Computed values

antipolar o-HfO2 (Pbca) with 3.12% of cation sites occupied by Al and 3.12% by Nb, fully relaxed, single Hf30AlNbO64 SQS
functional: r2SCAN+rVV10
effective coordination number of Al: 5.5
mean bond length of Al: 1.979 Å
effective coordination number of Hf: 6.8
mean bond length of Hf: 2.132 Å
effective coordination number of Nb: 6.6
mean bond length of Nb: 2.046 Å

wurtzite Al0.67Sc0.33N with Be on 6.25% of the cation sites and compensating vacancies on 2.08% of the N sites, stress-free, one quasi-random Al29Sc16Be3N47 cell
functional: r2SCAN+rVV10
effective coordination number of Al: 3.9
mean bond length of Al: 1.901 Å
effective coordination number of Sc: 3.9
mean bond length of Sc: 2.073 Å
effective coordination number of Be: 3.0
mean bond length of Be: 1.727 Å

zinc blende AlN with Cr on 16.7% of the cation sites, stress-free, one quasi-random Al40Cr8N48 cell
functional: r2SCAN+rVV10
effective coordination number of Al: 4.0
mean bond length of Al: 1.891 Å
effective coordination number of Cr: 4.0
mean bond length of Cr: 1.944 Å
effective coordination number of N: 4.0
mean bond length of N: 1.898 Å

t-HfO2:Al (P42/nmc) with 12.5% Al on the cation sublattice and 3.12% charge-compensating V_O on the O sublattice, film constrained in plane to the (111) net of the polar phase, biaxially strained by 0%, own lowest-energy orientation, alloy modeled by one Hf28Al4O62 SQS
functional: r2SCAN+rVV10
remark: the tetragonal cell is distorted, and is tetragonal only on average
effective coordination number of Al: 4.4
mean bond length of Al: 1.820 Å
effective coordination number of Hf: 6.5
mean bond length of Hf: 2.127 Å
effective coordination number of O: 3.1
mean bond length of O: 2.079 Å

layered hexagonal Al0.83Sc0.17N doped with 2.08 cat% Y, held flat, fully relaxed, single Al39Sc8YN48 SQS
functional: r2SCAN+rVV10
effective coordination number of Al: 4.6
mean bond length of Al: 1.966 Å
effective coordination number of Y: 4.9
mean bond length of Y: 2.179 Å
effective coordination number of Sc: 4.9
mean bond length of Sc: 2.092 Å

antipolar orthorhombic (Pbca) ZrO2 doped with 6.25 cat.% Al, charge-compensated by oxygen vacancies on 1.56% of the O sites, film constrained in plane to the (111) net of the polar phase, biaxially strained by 0%, own lowest-energy orientation, alloy modeled by one Zr30Al2O63 SQS
functional: r2SCAN+rVV10
effective coordination number of Al: 4.8
mean bond length of Al: 1.907 Å
effective coordination number of Zr: 6.7
mean bond length of Zr: 2.148 Å
effective coordination number of O: 3.3
mean bond length of O: 2.127 Å

wurtzite AlN with Mg on 16.7% of the cation sites and Ti on 16.7% of the cation sites, (0001) film at +2% biaxial strain, one quasi-random Al32Mg8Ti8N48 cell
functional: r2SCAN+rVV10
effective coordination number of Al: 3.9
mean bond length of Al: 1.908 Å
effective coordination number of Mg: 3.9
mean bond length of Mg: 2.070 Å
effective coordination number of Ti: 3.9
mean bond length of Ti: 1.933 Å

NaCl-type Al0.67Sc0.33N with magnesium substituting for 18.8% of the cations and charge-balancing vacancies at 6.25% of the nitrogen positions, fully relaxed, single Al23Sc16Mg9N45 SQS
functional: r2SCAN+rVV10
effective coordination number of Al: 5.2
mean bond length of Al: 2.031 Å
effective coordination number of Sc: 5.5
mean bond length of Sc: 2.173 Å
effective coordination number of Mg: 5.2
mean bond length of Mg: 2.174 Å

layered hexagonal AlN doped with 4.17 cat% Lu, held flat, fully relaxed, single Al46Lu2N48 SQS
functional: r2SCAN+rVV10
effective coordination number of Al: 4.7
mean bond length of Al: 1.950 Å
effective coordination number of Lu: 4.9
mean bond length of Lu: 2.144 Å
effective coordination number of N: 4.6
mean bond length of N: 1.955 Å

t-HfO2:Al (P42/nmc) with 6.25% Al on the cation sublattice and 1.56% charge-compensating V_O on the O sublattice, film constrained in plane to the (001) net of the polar phase, biaxially strained by -3%, own lowest-energy orientation, alloy modeled by one Hf30Al2O63 SQS
functional: r2SCAN+rVV10
remark: the tetragonal cell is distorted, and is tetragonal only on average
effective coordination number of Al: 4.0
mean bond length of Al: 1.775 Å
effective coordination number of Hf: 6.5
mean bond length of Hf: 2.109 Å
effective coordination number of O: 3.1
mean bond length of O: 2.082 Å

cubic rocksalt (B1) AlN with 16.7% gallium substitution on the cation sublattice, fully relaxed, single Al40Ga8N48 SQS
functional: r2SCAN+rVV10
effective coordination number of Al: 6.0
mean bond length of Al: 2.026 Å
effective coordination number of Ga: 6.0
mean bond length of Ga: 2.065 Å
effective coordination number of N: 6.0
mean bond length of N: 2.032 Å

AlN:Zn,Si (8.33 and 8.33 cat%, respectively), layered hexagonal structure with the layers fixed flat, wz (0001) in-plane lattice, ε∥ = 0%, 1 SQS, Al40Zn4Si4N48
functional: r2SCAN+rVV10
effective coordination number of Al: 3.5
mean bond length of Al: 1.820 Å
effective coordination number of Zn: 3.3
mean bond length of Zn: 1.893 Å
effective coordination number of Si: 3.4
mean bond length of Si: 1.726 Å

zincblende Al0.67Sc0.33N with 8.33% Ga cation substitution, fully relaxed, single Al28Sc16Ga4N48 SQS
functional: r2SCAN+rVV10
effective coordination number of Al: 4.0
mean bond length of Al: 1.910 Å
effective coordination number of Sc: 4.0
mean bond length of Sc: 2.073 Å
effective coordination number of Ga: 4.0
mean bond length of Ga: 1.963 Å

rock salt AlN with Mg on 25% of the cation sites and Zr on 25% of the cation sites, stress-free, one quasi-random Al24Mg12Zr12N48 cell
functional: r2SCAN+rVV10
effective coordination number of Al: 5.6
mean bond length of Al: 2.076 Å
effective coordination number of Zr: 5.8
mean bond length of Zr: 2.172 Å
effective coordination number of Mg: 5.8
mean bond length of Mg: 2.189 Å

AlN:Mg,V (33.3 and 16.7 cat%, respectively), layered hexagonal structure with the layers fixed flat, fully relaxed, single Al24Mg16V8N48 SQS
functional: r2SCAN+rVV10
effective coordination number of Al: 4.6
mean bond length of Al: 1.956 Å
effective coordination number of V: 4.4
mean bond length of V: 1.895 Å
effective coordination number of Mg: 4.8
mean bond length of Mg: 2.072 Å

AlN:Mg,Ta (16.7 and 8.33 cat%, respectively), layered hexagonal structure with the layers fixed flat, wz (0001) in-plane lattice, ε∥ = -2%, 1 SQS, Al36Mg8Ta4N48
functional: r2SCAN+rVV10
effective coordination number of Al: 3.3
mean bond length of Al: 1.793 Å
effective coordination number of Mg: 3.7
mean bond length of Mg: 1.928 Å
effective coordination number of Ta: 3.8
mean bond length of Ta: 1.913 Å

wurtzite AlN with In on 16.7% of the cation sites, (0001) film at +1% biaxial strain, one quasi-random Al40In8N48 cell
functional: r2SCAN+rVV10
effective coordination number of Al: 4.0
mean bond length of Al: 1.909 Å
effective coordination number of In: 4.0
mean bond length of In: 2.125 Å
effective coordination number of N: 3.8
mean bond length of N: 1.927 Å

zinc blende AlN with In on 50% of the cation sites, stress-free, one quasi-random Al24In24N48 cell
functional: r2SCAN+rVV10
effective coordination number of Al: 4.0
mean bond length of Al: 1.913 Å
effective coordination number of In: 4.0
mean bond length of In: 2.140 Å
effective coordination number of N: 3.6
mean bond length of N: 1.990 Å

zincblende Al0.83Sc0.17N with 2.08% La cation substitution, fully relaxed, single Al39Sc8LaN48 SQS
functional: r2SCAN+rVV10
effective coordination number of Al: 4.0
mean bond length of Al: 1.905 Å
effective coordination number of Sc: 4.0
mean bond length of Sc: 2.064 Å
effective coordination number of La: 4.0
mean bond length of La: 2.292 Å

w-Al0.75Sc0.25N with 6.25% Hf and 2.08% compensating vacancies on the cation sublattice, (0001) growth plane, -3% biaxial strain, disorder represented by a single quasi-random Al32Sc12Hf3N48 supercell
functional: r2SCAN+rVV10
effective coordination number of Al: 4.0
mean bond length of Al: 1.880 Å
effective coordination number of Sc: 3.9
mean bond length of Sc: 2.055 Å
effective coordination number of Hf: 4.4
mean bond length of Hf: 2.066 Å

P21/c ZrO2 co-doped with 3.12% Al and 3.12% Gd on the cation sublattice, charge-compensated by vacancies on 1.56% of O sites, fully relaxed, single Zr30AlGdO63 SQS
functional: r2SCAN+rVV10
effective coordination number of Al: 4.9
mean bond length of Al: 1.905 Å
effective coordination number of Zr: 6.6
mean bond length of Zr: 2.139 Å
effective coordination number of Gd: 6.8
mean bond length of Gd: 2.288 Å

P21/c Hf0.5Zr0.5O2 with 6.25% of the cations replaced by Al, charge-balanced by O vacancies at 1.56% site concentration, film constrained in plane to the (001) net of the polar phase, biaxially strained by +2%, own lowest-energy orientation, alloy modeled by one Hf15Zr15Al2O63 SQS
functional: r2SCAN+rVV10
effective coordination number of Al: 5.1
mean bond length of Al: 1.918 Å
effective coordination number of Hf: 6.5
mean bond length of Hf: 2.121 Å
effective coordination number of Zr: 6.5
mean bond length of Zr: 2.128 Å

cation-deficient rocksalt Al0.67Sc0.33N with 18.8% Ge and 6.25% compensating vacancies on the cation sublattice, fully relaxed, single Al20Sc16Ge9N48 SQS
functional: r2SCAN+rVV10
effective coordination number of Al: 5.4
mean bond length of Al: 2.046 Å
effective coordination number of Sc: 5.7
mean bond length of Sc: 2.174 Å
effective coordination number of Ge: 4.9
mean bond length of Ge: 1.982 Å

layered hexagonal AlN doped with 33.3 cat% In, held flat, wz (0001) in-plane lattice, ε∥ = -3%, 1 SQS, Al32In16N48
functional: r2SCAN+rVV10
effective coordination number of Al: 3.4
mean bond length of Al: 1.816 Å
effective coordination number of In: 3.3
mean bond length of In: 2.054 Å
effective coordination number of N: 3.1
mean bond length of N: 1.862 Å

(Al, F) co-doped anatase TiO2 (1 Al_Ti + 1 F_O in 8 f.u.), space group Cm, lowest-energy configuration sampled, fully relaxed at zero pressure
functional: r2SCAN+rVV10
remark: not checked against measurements
effective coordination number of Al: 6
largest displacement of Al from its ideal site: 0.03 Å
largest displacement of O from its ideal site: 0.10 Å
largest displacement of F from its ideal site: 0.15 Å

Zn and Si co-doped wurtzite AlN (4.17% and 4.17% of cation sites, respectively), fully relaxed, single Al44Zn2Si2N48 SQS
functional: r2SCAN+rVV10
effective coordination number of Al: 4.0
mean bond length of Al: 1.887 Å
effective coordination number of Zn: 4.0
mean bond length of Zn: 2.016 Å
effective coordination number of Si: 4.0
mean bond length of Si: 1.774 Å

zinc blende AlN with Cr on 8.33% of the cation sites, stress-free, one quasi-random Al44Cr4N48 cell
functional: r2SCAN+rVV10
effective coordination number of Al: 4.0
mean bond length of Al: 1.891 Å
effective coordination number of Cr: 3.9
mean bond length of Cr: 1.944 Å
effective coordination number of N: 4.0
mean bond length of N: 1.895 Å

zinc blende AlN with Zn on 8.33% of the cation sites and O on 8.33% of the anion sites, stress-free, one quasi-random Al44Zn4N44O4 cell
functional: r2SCAN+rVV10
effective coordination number of Al: 4.0
mean bond length of Al: 1.884 Å
effective coordination number of Zn: 3.8
mean bond length of Zn: 2.001 Å
effective coordination number of O: 3.5
mean bond length of O: 1.904 Å

B3 (zinc blende) Al0.75Sc0.25N containing 12.5 at.% substitutional Mg (cation-site basis) and 4.17% compensating V_N (N-site basis), fully relaxed, single Al30Sc12Mg6N46 SQS
functional: r2SCAN+rVV10
effective coordination number of Al: 3.9
mean bond length of Al: 1.901 Å
effective coordination number of Sc: 3.9
mean bond length of Sc: 2.069 Å
effective coordination number of Mg: 3.3
mean bond length of Mg: 2.023 Å

w-AlN with 6.25% Si and 2.08% compensating vacancies on the cation sublattice, (0001) growth plane, +2% biaxial strain, disorder represented by a single quasi-random Al44Si3N48 supercell
functional: r2SCAN+rVV10
effective coordination number of Al: 4.0
mean bond length of Al: 1.904 Å
effective coordination number of Si: 3.9
mean bond length of Si: 1.779 Å
effective coordination number of N: 3.9
mean bond length of N: 1.893 Å

AlN (wurtzite), Sc content 37.5% of cation sites, fully relaxed, single Al30Sc18N48 SQS
functional: r2SCAN+rVV10
effective coordination number of Al: 4.0
mean bond length of Al: 1.910 Å
effective coordination number of Sc: 4.0
mean bond length of Sc: 2.073 Å
effective coordination number of N: 3.8
mean bond length of N: 1.954 Å

AlN (wurtzite), Y content 16.7% of cation sites, (0001) growth plane, -1% biaxial strain, disorder represented by a single quasi-random Al40Y8N48 supercell
functional: r2SCAN+rVV10
effective coordination number of Al: 4.0
mean bond length of Al: 1.899 Å
effective coordination number of Y: 4.0
mean bond length of Y: 2.197 Å
effective coordination number of N: 3.7
mean bond length of N: 1.915 Å